Simulation summary

crystal & case & functional & remark & result \\
\hline
HCl-covered hydroxylated monoclinic HfO2(-111) (terminal OH 2.3 nm⁻², bridging OH 2.3 nm⁻², HCl 0.8 nm⁻²) & reaction HCl(g) → HCl(surface, split or whole), 1.31 nm² cell & r2SCAN+rVV10 & not checked against measurements & mean reaction energy (from zero up to this coverage) -1.93 eV \\
hexagonal La2O3 & H_i–H_i pair, charge -1, spin 1/2, about C2 symmetry, nucleus: La with 7 O at 2.35 to 2.74 Å, 4.8 Å from the atom with the most spin, mean of 2 alike & HSE06 & this charge is never the stable one & net spin on the atom (in its Voronoi cell) 0.003 electrons; net p spin on the atom (in its PAW sphere) 0.001 electrons; net d spin on the atom (in its PAW sphere) 0.001 electrons; net f spin on the atom (in its PAW sphere) 0.001 electrons \\